Q³ α-cristobalite SiO₂(101) surface (4.9 SiOH nm⁻²), band of the O-H stretch of weakly hydrogen-bonded OH bonded to Si (one mode per cell) at the reacting site after the step O-H* + GaMe3 → O-GaMe2* + CH4, 1.6 nm² cell by PBEsol (remark: the product may have lower forms) -> average bond length for the stretching mode 0.990 Å